First-principles data

## TaW5 [C2/m], (110) surface, 6.0 Å film
EAM (force field) results
specific surface energy: 2.86 J/m2

## (11$\bar{2}$0)-oriented Pb$_{2}$CdSeTe$_{2}$ surface [P3m1], thickness t = 8.7 Å
PET-MAD-S 1.6 (machine-learned potential) results
specific surface energy: 0.20 J/m2

## Mg-Au-Ag compound Mg$_{3}$AuAg$_{2}$ [P4/mmm], (110)-oriented surface, thickness t = 9.3 Å
DFT-HSE06 results
remark: doubtful: it includes the strain energy of another functional's geometry
specific surface energy: 0.86 J/m2

## Mo-Co compound MoCo$_{5}$ [P$\bar{6}$2m], (10$\bar{1}$0)-oriented surface, thickness t = 3.8 Å
DFT-r2SCAN results
specific surface energy: 2.66 J/m2

## (010)-oriented LiCN surface [Pnma], thickness t = 9.1 Å
HSE12 results
remark: doubtful: it includes the strain energy of another functional's geometry
specific surface energy: 0.14 J/m2

## MnFe3Co3 [R3m], (11-20) surface, 3.7 Å film
MACE-MPA-0 (machine-learned potential) results
specific surface energy: 2.45 J/m2

## (001)-oriented GeSiO$_{4}$ surface [P2$_{1}$/c], thickness t = 4.7 Å
DFT-PBEsol results
specific surface energy: 1.15 J/m2

## LaY3Ag2 [P4/mmm], (110) surface, 7.6 Å film
DFT-r2SCAN results
specific surface energy: 0.97 J/m2